Simulation summary

Compound & Case & Functional & Remark & Migration energy for exchange with a neighbouring Pd vacancy [eV] \\
\hline
Pd-site Mo in amorphous Pd80Si20 & averaged over sites & PBEsol on r2SCAN geometries & not checked against measurements; a learned potential made the glass; the electronic state varies in some hops; only 2 sites gave a value; sites were chosen for an easy hop of the host's atom & 0.34 \\
Pd-site Ru in amorphous Pd80Si20 & averaged over sites & RPBE on r2SCAN geometries & not checked against measurements; a learned potential made the glass; the electronic state varies in some hops; other atoms move most in some hops; some hops don't start from their lowest state; only 2 sites gave a value; sites were chosen for an easy hop of the host's atom & 0.28 \\
Pd-site W in amorphous Pd80Si20 & averaged over sites & PBEsol on r2SCAN geometries & not checked against measurements; a learned potential made the glass; sites were chosen for an easy hop of the host's atom & 0.50 \\
Pd-site Rh in amorphous Pd80Si20 & averaged over sites & RPBE on r2SCAN geometries & not checked against measurements; a learned potential made the glass; some hops end in hardly any well; other atoms move most in some hops; some hops don't start from their lowest state; sites were chosen for an easy hop of the host's atom & 0.26 \\
Cu on Pd's site in amorphous Pd80Si20 & mean over sites & r²SCAN & not checked against measurements; a learned potential made the glass; sites were chosen for an easy hop of the host's atom & 0.30 \\